Simulation summary

Y3Au2Al4 [C2/m] by r²SCAN => width of the photon-energy range with hyperbolic dispersion 0.00 eV, mean imaginary dielectric constant ε₂ due to interband transitions at wavelengths of 800 to 2500 nm 38
YPtZn3 [Cmcm] by r²SCAN => width of the photon-energy range with hyperbolic dispersion 0.00 eV, mean imaginary dielectric constant ε₂ due to interband transitions at wavelengths of 800 to 2500 nm 38
SrRuPdSn2 [P4/nmm] by r²SCAN => width of the photon-energy range with hyperbolic dispersion 0.00 eV, mean imaginary dielectric constant ε₂ due to interband transitions at wavelengths of 800 to 2500 nm 31
Ir2CuGa2 [P4/mbm] by r²SCAN => width of the photon-energy range with hyperbolic dispersion 0.00 eV, mean imaginary dielectric constant ε₂ due to interband transitions at wavelengths of 800 to 2500 nm 34
Sc2HfPd [P4/mmm] by r²SCAN => width of the photon-energy range with hyperbolic dispersion 0.00 eV, mean imaginary dielectric constant ε₂ due to interband transitions at wavelengths of 800 to 2500 nm 43
Nb2Au [Fmmm] by r²SCAN => width of the photon-energy range with hyperbolic dispersion 0.00 eV, mean imaginary dielectric constant ε₂ due to interband transitions at wavelengths of 800 to 2500 nm 47
YNi2Tl [Pmma] by r²SCAN => width of the photon-energy range with hyperbolic dispersion 0.00 eV, mean imaginary dielectric constant ε₂ due to interband transitions at wavelengths of 800 to 2500 nm 42
YAu2Ga2 [P4/nmm] by r²SCAN => width of the photon-energy range with hyperbolic dispersion 0.00 eV, mean imaginary dielectric constant ε₂ due to interband transitions at wavelengths of 800 to 2500 nm 27
Y5Pd4Zn [P4/mmm] by r²SCAN => width of the photon-energy range with hyperbolic dispersion 0.00 eV, mean imaginary dielectric constant ε₂ due to interband transitions at wavelengths of 800 to 2500 nm 20
BaSr3Ir [Cmcm] by r²SCAN+rVV10 => width of the photon-energy range with hyperbolic dispersion 0.00 eV, mean imaginary dielectric constant ε₂ due to interband transitions at wavelengths of 800 to 2500 nm 22
Ca4ZnIn [C2/c] by r²SCAN => width of the photon-energy range with hyperbolic dispersion 0.00 eV, mean imaginary dielectric constant ε₂ due to interband transitions at wavelengths of 800 to 2500 nm 42
Mg5Pt3 [I4/mcm] by r²SCAN => width of the photon-energy range with hyperbolic dispersion 0.00 eV, mean imaginary dielectric constant ε₂ due to interband transitions at wavelengths of 800 to 2500 nm 42
LuNiGa [Pnma] by r²SCAN => width of the photon-energy range with hyperbolic dispersion 0.00 eV, mean imaginary dielectric constant ε₂ due to interband transitions at wavelengths of 800 to 2500 nm 40
Sc2Mg2CuAgAu2 [P-4m2] by r²SCAN => width of the photon-energy range with hyperbolic dispersion 0.00 eV, mean imaginary dielectric constant ε₂ due to interband transitions at wavelengths of 800 to 2500 nm 34
Sc2ZnAl3 [P63/mmc] by r²SCAN => width of the photon-energy range with hyperbolic dispersion 0.00 eV, mean imaginary dielectric constant ε₂ due to interband transitions at wavelengths of 800 to 2500 nm 33
La3NiPd [P21/m] by r²SCAN => width of the photon-energy range with hyperbolic dispersion 0.00 eV, mean imaginary dielectric constant ε₂ due to interband transitions at wavelengths of 800 to 2500 nm 48